| Compound | Case | Functional | Remark | Result |
|---|---|---|---|---|
| O interstitial in amorphous Ga-Zn-O (Ga:Zn = 5:1) | at a site where it rests at charge 0 as a peroxide ion, with O bonded to Ga at 1.82 Å, and O bonded to Zn at 1.92 Å, Ga at 1.92 Å, Fermi level at the conduction band minimum, against ½O2 | DFT-HSE06 | a learned potential made the glass; not checked against measurements, and a related check on crystals missed; one site in one model | formation energy (charge 0) 1.40 eV; formation energy (charge -2) -2.07 eV |
| cyclic adsorbate cyclo[C(CCH)CHCH(O)CHCH] on a Ru(101̄1) slab | - | optB88-vdW//rev-vdW-DF2 | the same calculation in rev-vdW-DF2 missed its lab check | formation energy (against CH4(g), H2O(g) and H2(g)) 6.11 eV |